Computed values

[r²SCAN] SrCa2Pd2 [C2/c]: average Bader volume of Sr = 23.5 Å^3, average Bader volume of Ca = 19.2 Å^3, average Bader volume of Pd = 41.7 Å^3
[r2SCAN+U] V5(PO4)2(P2O7)2 [P21/c]: average Bader volume of V = 8.5 Å^3, average Bader volume of P = 2.8 Å^3, average Bader volume of O = 15.4 Å^3
[r²SCAN] Rb2Ti(IO3)6 [R-3]: average Bader volume of Rb = 25.1 Å^3, average Bader volume of Ti = 6.9 Å^3, average Bader volume of I = 16.6 Å^3, average Bader volume of O = 15.5 Å^3
[r²SCAN] CoAu2Sn4 [C2/m]: average Bader volume of Co = 13.9 Å^3, average Bader volume of Au = 24.8 Å^3, average Bader volume of Sn = 22.2 Å^3
[r2SCAN+rVV10] Cs2KBiCl6 [P21/c]: average Bader volume of Cs = 40.0 Å^3, average Bader volume of K = 20.1 Å^3, average Bader volume of Bi = 19.9 Å^3, average Bader volume of Cl = 36.8 Å^3
[r²SCAN] CsCuH2 [R-3m]: average Bader volume of Cs = 37.3 Å^3, average Bader volume of Cu = 16.1 Å^3, average Bader volume of H = 9.6 Å^3
[r²SCAN] LiAuF5 [P-1]: average Bader volume of Li = 3.1 Å^3, average Bader volume of Au = 15.2 Å^3, average Bader volume of F = 15.4 Å^3
[r2SCAN+rVV10] C11H11BrN2O2 [P21]: average Bader volume of C = 9.3 Å^3, average Bader volume of H = 6.0 Å^3, average Bader volume of O = 18.5 Å^3, average Bader volume of N = 13.9 Å^3, average Bader volume of Br = 37.9 Å^3